Computed values

low-density amorphous InGaZnO₄ (4.75 g/cm³), In atom (bonded to 5 O at 2.04 to 2.27 Å), defect-free, melt-quenched sample 4 by LAK on r2SCAN geometries (remark: such values missed their lab check, which had only other elements; a learned potential made the glass) → nuclear quadrupole interaction constant C_Q(¹¹⁵In) 240 MHz
amorphous indium gallium zinc oxide with an atomic ratio of In:Ga:Zn = 3:1:2, In atom (with a share of the trapped electrons; neighbours O at 2.10, 2.24 and 2.34 Å; nearest metal Zn at 2.96 Å; 3.68 Å from the defect) at interstitial H (charge -1; as a hydroxyl; nearest metals Zn at 2.4 Å, Zn at 2.4 Å, In at 2.6 Å, In at 2.7 Å and In at 2.9 Å) by DFT-r2SCAN (remark: such values missed their lab check, which had only other elements; a learned potential made the glass; the structure isn't a minimum in HSE06; it may ionize in a larger cell; metals trap two of the electrons, and in HSE06 such forms are almost never as stable as charge +1; includes a lasting rearrangement of the glass) → nuclear quadrupole interaction constant C_Q(¹¹⁵In) 303 MHz, quadrupolar asymmetry parameter ηQ 0.57
amorphous indium gallium zinc oxide with an atomic ratio of In:Ga:Zn = 5:1:3, In atom (neighbours O at 2.09, 2.18, 2.27, 2.28 and 2.40 Å; H at 1.78 Å; nearest metal Zn at 2.92 Å; 1.78 Å from the defect) at interstitial H (charge -1; as H on metal; nearest metals In at 1.8 Å, Zn at 1.9 Å, In at 2.7 Å, Zn at 2.8 Å and Zn at 3.6 Å) by HSE06 on r2SCAN geometries (remark: such values missed their lab check, which had only other elements; a learned potential made the glass; usually not the lowest form at this charge) → nuclear quadrupole interaction constant C_Q(¹¹⁵In) -379 MHz, quadrupolar asymmetry parameter ηQ 0.58
amorphous indium gallium zinc oxide with an atomic ratio of In:Ga:Zn = 2:1:2, In atom (bonded to 6 O; to 5 O without the defect; 2.66 Å from the defect) at interstitial H (charge +1; as a hydroxyl; nearest metals In at 2.6 Å, Zn at 2.7 Å, In at 2.7 Å, In at 2.7 Å and In at 2.8 Å) by DFT-r2SCAN (remark: such values missed their lab check, which had only other elements; a learned potential made the glass; the sign means little, as η is near 1) → nuclear quadrupole interaction constant C_Q(¹¹⁵In) 206 MHz, quadrupolar asymmetry parameter ηQ 0.92
amorphous In-Ga-Zn oxide (In:Ga:Zn = 3:1:1), In atom (bonded to 6 O at 2.10 to 2.34 Å), defect-free, quenched sample 4 by r2SCAN with semicore states (remark: such values missed their lab check, which had only other elements; a learned potential made the glass) → nuclear quadrupole interaction constant C_Q(¹¹⁵In) -209 MHz
amorphous indium gallium zinc oxide with an atomic ratio of In:Ga:Zn = 10:1:1, In atom (with a share of the trapped electrons; neighbours O at 2.19, 2.23, 2.27, 2.34 and 2.53 Å; nearest metal In at 2.77 Å; 3.47 Å from the defect) at interstitial H (charge -1; as a hydroxyl; nearest metals In at 2.5 Å, In at 2.6 Å, In at 2.8 Å, In at 2.8 Å and Zn at 3.4 Å) by DFT-r2SCAN (remark: such values missed their lab check, which had only other elements; a learned potential made the glass; it may ionize in a larger cell; metals trap two of the electrons, and in HSE06 such forms are almost never as stable as charge +1) → nuclear quadrupole interaction constant C_Q(¹¹⁵In) -170 MHz, quadrupolar asymmetry parameter ηQ 0.71
a-InGaO (In:Ga = 3:1), In atom (bonded to 6 O at 2.13 to 2.23 Å), defect-free, melt-quenched sample 2 by HSE06 on r2SCAN geometries (remark: such values missed their lab check, which had only other elements; a learned potential made the glass; the sign means little, as η is near 1) → nuclear quadrupole interaction constant C_Q(¹¹⁵In) -77 MHz
amorphous indium gallium zinc oxide with an atomic ratio of In:Ga:Zn = 2:1:1, In atom (bonded to 5 O; 3.76 Å from the defect) at an O vacancy holding one H (charge -1; as H on metal; the missing O was bonded to 2 In and 2 Zn; nearest metals Zn at 1.5 Å, Zn at 2.1 Å, In at 2.5 Å, In at 2.5 Å and In at 2.9 Å) by HSE06 on r2SCAN geometries (remark: such values missed their lab check, which had only other elements; a learned potential made the glass; it may ionize in a larger cell; metals trap two of the electrons, and in HSE06 such forms are almost never as stable as charge +1; includes a lasting rearrangement of the glass) → nuclear quadrupole interaction constant C_Q(¹¹⁵In) 257 MHz
amorphous In-Ga-Zn oxide (In:Ga:Zn = 1:1:4), In atom (bonded to 6 O; to 5 O without the defect; 2.64 Å from the defect) at interstitial H (charge -1; as a hydroxyl; nearest metals Zn at 2.3 Å, In at 2.6 Å, Ga at 2.7 Å, In at 2.8 Å and Ga at 2.8 Å) by HSE06 on r2SCAN geometries (remark: such values missed their lab check, which had only other elements; a learned potential made the glass; it may ionize in a larger cell; metals trap two of the electrons, and in HSE06 such forms are almost never as stable as charge +1) → nuclear quadrupole interaction constant C_Q(¹¹⁵In) 233 MHz